We ran PBE+D3(BJ) on a sheet of InSbTe3 (R3m) (2 layers) (remark: doubtful) and found that its electron affinity is 4.5 eV.

When the (11-20) surface of GaIn3As4 (R3m) (8.6 Å film) is calculated with DFT-PBE, the electron affinity is 4.1 eV.

When a two-dimensional crystal of ordered InSe0.5S0.5 (P63mc, hexagonal) (3 layers thick) is calculated with PBE+D3(BJ) (remark: doubtful), the electron affinity is 5.0 eV.

When the (11-20) GeC5 surface (P3m1, trigonal) (5.5 Å thick film) is calculated with rev-vdW-DF2, the electron affinity is 5.1 eV.

We ran PBE0@PBE on a two-dimensional crystal of WTe2 (R3m, rhombohedral) (4 layers thick) (remark: doubtful) and found that its electron affinity is 3.2 eV.

We ran DFT (LDA) on a two-dimensional crystal of MoSTe (Cm, monoclinic) (2 layers thick) (remark: doubtful) and found that its electron affinity is 3.9 eV.

When a two-dimensional crystal of HfSn3S6Se2 is calculated with SCAN, the electron affinity is 5.8 eV.

We ran DFT-PBE on the (11-20) ordered PbS0.5Se0.5 surface (R-3m, rhombohedral) (8.6 Å thick film) and found that its electron affinity is 3.4 eV.

When the (11-20) ordered Ga0.5Al0.5Sb surface (R3m, rhombohedral) (13.0 Å thick film) is calculated with DFT-PBE, the electron affinity is 4.0 eV.

We ran DFT-r2SCAN on the (11-20) Si3Ge2Sn surface (P3m1, trigonal) (H-capped slab of thickness 8.1 Å) and found that its electron affinity is 3.3 eV.

We ran DFT (LDA) on the (0 1 0) ordered Ga0.25Al0.75N surface (Cm, monoclinic) (6.3 Å thick film) and found that its electron affinity is 3.6 eV.

We ran PBE+D3(BJ) on the (11-20) GaAlO3 surface (R3c, rhombohedral) (4.9 Å thick film) and found that its electron affinity is 4.6 eV.

We ran DFT-PBE on a film with its surfaces parallel to the (010) planes of CdHgZnTe3 (t_film ≈ 9 Å, surface ∥ parent {100}_tet, Se replacing the outermost Te) and found that its electron affinity is 4.5 eV.

When Y2O3 (Ia-3) is measured, the electron affinity is 1.84 eV. When the (0001) A-type Y2O3 surface (17.3 Å thick film) is calculated with DFT (LDA), the electron affinity is 2.5 eV.

We ran DFT-r2SCAN on a two-dimensional crystal of Ge5SiAsP5 (remark: doubtful) and found that its electron affinity is 4.1 eV.

When the (10-10) ordered Cs0.5Rb0.5Cl surface (P-3m1, trigonal) (8.0 Å thick film) is calculated with DFT-PBEsol, the electron affinity is 1.7 eV.